Simulation summary

Co<sub>6</sub>PbSb (cobalt lead antimonide) [P4/mmm] was studied in vdW-DF2, where its density of states within about 0.2 eV of the Fermi level equals 1.653 states/eV per atom, its spin polarisation near the Fermi level equals -80.60 % and its largest spin moment on one atom equals 1.074 μB.
Within GGA-PBE, VNbSe<sub>4</sub> (vanadium niobium selenide) [Cmmm] (-2% biaxial strain in the (001) plane) is found to have a density of states within about 0.2 eV of the Fermi level of 0.733 states/eV per atom, a spin polarisation near the Fermi level of 20.24 % and a largest spin moment on one atom of 0.661 μB.